{"compound": "3C-SiC", "system": "complex formed by boron substituting for carbon and boron substituting for silicon, 3C polytype, charge +1, spin 1/2, about Cs symmetry, nucleus: B with 3 Si at 1.93 to 1.99 Å, part of the defect and with the most spin", "method": "r2SCAN on HSE06 geometries", "remark": "probably depends on the cell's size", "e²qQ/h for ¹¹B [MHz]": 5.12, "integrated spin magnetization in the atom's Voronoi volume [electrons]": 0.219}
{"compound": "c-BN", "system": "complex formed by oxygen substituting for nitrogen and a missing nitrogen atom, charge +1, spin 1/2, about Cs symmetry, nucleus: B with 4 N at 1.54 to 1.57 Å, 3.92 Å from the atom with the most spin, mean of 2 alike", "method": "hybrid DFT (HSE06)", "remark": "this charge is never the stable one", "e²qQ/h for ¹¹B [MHz]": -0.06, "integrated spin magnetization in the atom's Voronoi volume [electrons]": 0.009, "l = 0 projected spin population in the atom's PAW sphere [electrons]": 0.001, "p-projected spin magnetization within the atom's PAW sphere [electrons]": 0.006}